## 4H-SiC, C-site O complexed with C-site P
HSE06 results
pairing energy ((O_C-P_C)^{•••} formed from O_C^{••} + P_C^{•}, positive if bound): -0.83 eV
pairing energy ((O_C-P_C)^{•} formed from O_C^{×} + P_C^{•}, positive if bound): 1.10 eV

## monoclinic Ga2O3, Ga-site Be complexed with O-site S
HSE06 results
pairing energy ((Be_Ga-S_O)^{•} formed from Be_Ga′ + S_O^{••}, positive if bound): 1.53 eV
pairing energy ((Be_Ga-S_O)′ formed from Be_Ga′ + S_O^{×}, positive if bound): 0.44 eV

## HfZrO4 [Pc], La on Zr's site next to Ti on Hf's site, an ordered alloy
HSE06 results
pairing energy (Fermi level in the middle of the gap, positive if bound): 0.24 eV
pairing energy (Fermi level at the conduction band minimum, positive if bound): -0.17 eV
pairing energy (neutral pair from neutral constituents, positive if bound): 0.37 eV

## HfO2 [Pca21], Ti on Hf's site next to Zr on Hf's site
HSE06 results
pairing energy (Fermi level in the middle of the gap, positive if bound): 0.01 eV
pairing energy (Fermi level at the conduction band minimum, positive if bound): -0.37 eV
pairing energy (neutral pair from neutral constituents, positive if bound): 0.01 eV

## InGaZnO4 [P2/m], Ga-site Sn complexed with a vacancy on the Ga sublattice, atomically ordered alloy
HSE06 results
remark: v_Ga can rearrange into a lower defect
pairing energy (Fermi level at the conduction band minimum, positive if bound): 1.43 eV

## CaF2 [Fm-3m], F-site O complexed with Ca-site Y
HSE06 results
remark: the host may rearrange around O_F–Y_Ca(-2); the host may rearrange around Y_Ca(-1)
pairing energy (Fermi level at the conduction band minimum, positive if bound): 0.03 eV

## HfSiO4 [I41/amd], P on Si's site next to P on Si's site
HSE06 results
remark: some electrons of P_Si–P_Si(-4) may be the host's own; P_Si–P_Si(-4) may not be converged; some electrons of P_Si(-3) may be the host's own
pairing energy ((P_Si-P_Si)′′′′ formed from P_Si′′′ + P_Si′, positive if bound): -0.28 eV

## alpha-Al2O3, Al-site Ca complexed with a vacancy on the Al sublattice
PBE0 results
remark: Ca_Al–v_Al(-4) may not be converged; Ca_Al–v_Al can rearrange into a lower defect; v_Al can rearrange into a lower defect
pairing energy ((Ca_Al-V_Al)′′′′ formed from Ca_Al′ + V_Al′′′, positive if bound): -0.79 eV

## ZnSe, Zn-site In complexed with Zn-site Li
HSE06 results
pairing energy (Fermi level at the valence band maximum, positive if bound): 0.41 eV
pairing energy (Fermi level in the middle of the gap, positive if bound): 0.41 eV
pairing energy (Fermi level at the conduction band minimum, positive if bound): 0.41 eV
pairing energy (neutral pair from neutral constituents, positive if bound): 2.82 eV

## m-ZrO2, Zr-site Ti complexed with interstitial F
HSE06 results
remark: Ti_Zr–F_i(+1) can rearrange into a lower defect; Ti_Zr–F_i(+1) is lower with its parts further apart; the host may rearrange around Ti_Zr–F_i(+1); a lower state of Ti_Zr–F_i(+1) may be missing; Ti_Zr–F_i can rearrange into a lower defect; the host may rearrange around Ti_Zr(+2); F_i(+1) can rearrange into a lower defect; F_i can rearrange into a lower defect
pairing energy (Fermi level at the host's own trapped hole's level, positive if bound): -0.10 eV

## Si, Sn substitutional complexed with interstitial Ni
HSE06 results
remark: Sn_Si–Ni_i(0) is lower with its parts further apart
pairing energy ((Sn_Si-Ni_i)^{×} formed from Sn_Si^{×} + Ni_i^{×}, positive if bound): -0.11 eV

## α-quartz SiO2 [P3221], C on Si's site next to interstitial F
HSE06 results
remark: C_Si–F_i(0) can rearrange into a lower defect; C_Si–F_i can rearrange into a lower defect; F_i can rearrange into a lower defect
pairing energy (Fermi level in the middle of the gap, positive if bound): -0.81 eV
pairing energy (neutral pair from neutral constituents, positive if bound): 1.04 eV

## GaN, Ga-site B complexed with N-site C
HSE06 results
pairing energy (Fermi level in the middle of the gap, positive if bound): 0.22 eV
pairing energy (Fermi level at the conduction band minimum, positive if bound): 0.22 eV
pairing energy (neutral pair from neutral constituents, positive if bound): 0.46 eV

## β-Si3N4, Si-site Hf complexed with a Si-on-N antisite
HSE06 results
remark: Hf_Si–Si_N(+3) may not be converged
pairing energy ((Hf_Si-Si_N)^{•••} formed from Hf_Si^{×} + Si_N^{••} + h⁺, positive if bound): 2.98 eV

## zinc-blende GaP [F-43m], O on P's site next to S on P's site
r2SCAN results
remark: the host may rearrange around O_P–S_P(0)
pairing energy ((O_P-S_P)^{×} formed from O_P′ + S_P^{•}, positive if bound): 0.96 eV

## hexagonal La2O3, La-site Hf complexed with O-site N
PBE0 results
remark: Hf_La–N_O(+5) may not be converged; N_O(+4) may not be converged
pairing energy ((Hf_La-N_O)^{•••••} formed from Hf_La^{•} + N_O^{••••}, positive if bound): 0.43 eV

## 2H-WSe2 [P63/mmc], tungsten divacancy
r2SCAN results
remark: v_W–v_W(-3) may not be converged
pairing energy ((V_W-V_W)′′′ formed from V_W′′ + V_W′, positive if bound): 1.32 eV

## cubic Sc2O3 [Ia-3], vacancy of O next to interstitial H
HSE06 results
remark: the atom fills the vacancy
pairing energy ((V_O-H_i)^{•} formed from V_O^{••} + H_i′, positive if bound): 2.86 eV
pairing energy ((V_O-H_i)^{×} formed from V_O^{•} + H_i′, positive if bound): 1.18 eV

## C [Fd-3m], S on C's site next to interstitial C
HSE06 results
remark: the host may rearrange around S_C–C_i(0)
pairing energy (Fermi level in the middle of the gap, positive if bound): 4.74 eV
pairing energy (neutral pair from neutral constituents, positive if bound): 5.85 eV

## rutile SnO2, O-site F complexed with Sn-site Zn
HSE06 results
remark: the host may rearrange around Zn_Sn(+2)
pairing energy (Fermi level at the valence band maximum, positive if bound): 0.21 eV